Simulation summary

Compound & Space group & System & Theory & Remark & Result \\
\hline
Ba5Ir2O10 & C2221 & - & r2SCAN meta-GGA & - & minimum Ir–O interatomic distance 1.91 angstrom; minimum Ba–O interatomic distance 2.48 angstrom \\
Y5Ir3 & #193 & - & r2SCAN meta-GGA & has imaginary modes & softest phonon mode frequency (negative if unstable) -21 cm-1; phonon cut-off frequency ν_max 234 cm-1 \\
CuVO4 & #74 & - & r2SCAN+SOC & The undoped crystal's own electrons and holes change the coefficient by 10 μV/K or more up to 10¹⁹ per cm³ at 600 K and up to 10²⁰ at 900 K, and the second set's often at heavier doping and lower temperature too. Those values hang on the gap, and on giving electrons and holes the same relaxation time. r2SCAN usually makes a gap too narrow. HSE06 gives these bands a gap of 1.88 eV & σ_c/τ (undoped, 300 K) 8.8e-05 ×10¹⁸ per Ω m s; σ_c/τ (undoped, 600 K) 0.012 ×10¹⁸ per Ω m s; σ_c/τ (undoped, 900 K) 0.077 ×10¹⁸ per Ω m s \\
orthorhombic Ni4Nb2O9 & #60 & 600 K & r2SCAN+U & - & upper cut-off frequency enclosing 50% of the integrated spectral thermal conductivity κ(ω) 66 cm-1; upper cut-off frequency enclosing 90% of the integrated spectral thermal conductivity κ(ω) 158 cm-1 \\